1. CuPt-ordered Ga2AsSb in R3m, (11-20) surface, 6.3 Å film: MACE-MPA-0 (machine-learned potential) surface energy 0.45 J/m²
2. MgHfZrO5 in Amm2, orthorhombic: GGA-PBEsol volume 13.2 Å³ per atom
3. K2HgO2 in I4/mmm, (100) surface, 7.8 Å film: GGA-PBEsol electron affinity 1.46 eV
4. HfGeO4 (hafnium germanate) in Pmn2_1, orthorhombic, Ta_Hf defect, 1/4 substitution: GGA-PBE (remark: doubtful: it includes the strain energy of another functional's geometry) substitution energy 2.26 eV
5. Cs2SnI6 (cesium tin(IV) iodide) in Fm-3m, cubic, (111) surface, film 20.9 angstroms in thickness: GGA-PBE electron affinity 5.31 eV
6. beta-silicon carbide (110), 10.9 Å thick hydrogen-passivated film: optB88-vdW computed smallest direct gap 2.162 eV; vs experiment: bulk SiC (cubic, F-43m): smallest direct gap 6.0 eV (300 K)
7. HfZrN2 in P-6m2, hexagonal: revPBE (remark: doubtful) mean Fermi velocity 4.810 10⁵ m/s
8. K2TaNbO6 in Fm-3m, cubic, V_K^0 defect, 30-site supercell: GGA-PBE mean outward shift of the defect site's first shell of neighbours 0.016 Å, largest shift of a host atom 0.047 Å
9. SbInSe2Te in Cm: PBE+D3(BJ) (remark: doubtful) density of states within about 0.4 eV of the Fermi level 0.224 states/eV per atom
10. Ba4Sr in I4/m, tetragonal: PET-MAD-S 1.6 (machine-learned potential) formation energy 0.00 eV per atom
11. CuZnAsBr in R3m, rhombohedral, sheet, 4 ML: r2SCAN meta-GGA (remark: doubtful) work function 5.21 eV
12. MoS3 (molybdenum trisulfide) in P4/ncc, tetragonal: rev-vdW-DF2 formation energy -0.47 eV per atom; vs experiment: MoS3 (phase not stated): formation enthalpy -61 kcal/mol (298 K)
13. Sn2Si3C2Ge3 in Cm, monoclinic, Ga_Sn defect (3-fold site), 1/6 substitution: MACE-MPA-0 (machine-learned potential) (remark: doubtful: it relaxed to a cell whose proportions differ from the given one's by over 8%) substitution energy -1.01 eV
14. orthorhombic chromium monoboride, W_Cr defect, 1/12 substitution: MACE-MPA-0 (machine-learned potential) substitution energy 0.75 eV
15. L12 Pd3Sn (111), film 9.3 angstroms in thickness: RPBE surface energy 0.95 J/m²
16. Sc2Pt3Si2 in Pbam, orthorhombic: DFT-LDA (remark: doubtful: it includes the strain energy of another functional's geometry) formation energy -1.22 eV per atom